Computed values

[Fe(C6H9N3O2)(OH)(H2O)3]²⁺ in aqueous solution, octahedral, sextet, ligand bound by 1 carboxyl O and 1 ring N, protonated at amine N and ring N; ligand, in any protonation state: L-histidinate
functional: B3LYP-D4/C-PCM with 12 explicit outer waters
mean iron–carboxyl oxygen bond length: 2.078 angstrom
average distance between Fe and the coordinating ring N of the ligand: 2.127 angstrom
Fe–O(H) bond length (avg.): 1.862 angstrom
d_avg(Fe–OH₂): 2.107 angstrom
number of hydrogen bonds donated to outer-sphere water molecules: 7
number of hydrogen bonds accepted from outer-sphere water molecules: 4